Computed values

When TlSbP2S6 (P21, #4) is calculated with DFT (r2SCAN), the heat of formation is -0.4 eV/atom.
We ran DFT (r2SCAN) on ZnZr2 (I4/mmm, #139) and found that its heat of formation is -0.2 eV/atom.
When Ru8Zn3Te19 (Pmn21, #31) is calculated with DFT (r2SCAN), the heat of formation is -0.4 eV/atom.
When AlInO3 (P63/mmc, #194) is calculated with DFT (r2SCAN), the heat of formation is -2.5 eV/atom.
When Tl2SiF6 (P-3m1) is calculated with r2SCAN+rVV10, the heat of formation is -2.9 eV/atom.
When CuNb2Ti (R-3m, #166) is calculated with DFT (r2SCAN), the heat of formation is 0.0 eV/atom.
We ran DFT (r2SCAN) on PtNa2O2 (Immm, #71) and found that its heat of formation is -1.3 eV/atom.
When KAsP2S6 (P1, #1) is calculated with DFT (r2SCAN), the heat of formation is -0.5 eV/atom.
We ran DFT (r2SCAN) on CuBO2 (I-4m2, #119) and found that its heat of formation is -1.7 eV/atom.
We ran hybrid DFT (HSE06) on pyrochlore La2Ti2O7 (Fd-3m) and found that its heat of formation is -3.4 eV/atom.
When Nb2Au3Cu3Se8 (R3m, #160) is calculated with DFT (r2SCAN), the heat of formation is -0.5 eV/atom.
We ran hybrid DFT (HSE06) on Sn2CaSrO6 (Pmc21, #26) and found that its heat of formation is -2.3 eV/atom.
When LiRb2Si4As5Te2 (Cmc21, #36) is calculated with DFT-LDA, the heat of formation is -0.3 eV/atom.
When Mg2CdZn2Se5 (Imm2) is calculated with r2SCAN+rVV10, the heat of formation is -1.0 eV/atom.
When CuLiS2 (Pnnm, #58) is calculated with DFT (r2SCAN), the heat of formation is -0.6 eV/atom.
We ran DFT (r2SCAN) on Fe4V2GeSi (R-3m, #166) and found that its heat of formation is -0.3 eV/atom.